Computed values

Crystal & Case & Functional & Remark & net spin polarization N↑ − N↓ in charge state +2 [Bohr magnetons] & Shortest Si···Si separation across the vacancy, charge state +2 [Å] \\
\hline
O vacancy in the near-interface region of the SiO$_2$/4H-SiC stack with polar interfaces, model 3 & 3.2 Å into the amorphous SiO$_2$ from interface 1, the Si face (0001) of 4H-SiC against SiO$_2$, site bonded to 2 Si & hybrid DFT (HSE06) & one site in one model & 0.00 & 4.20 \\